Computed values

amorphous InGaZnO4 (a-InGaZnO4), O atom (bonded to 1 Ga and 2 Zn; 2.84 Å from the defect) at interstitial H (charge -1; as H on metal; nearest metals Ga at 1.6 Å, In at 2.1 Å, In at 2.7 Å, Zn at 3.3 Å and In at 3.4 Å)
functional: LAK on r2SCAN geometries
remark: such values missed their lab check; a learned potential made the glass; usually not the lowest form at this charge
¹⁷O C_Q: 4.93 MHz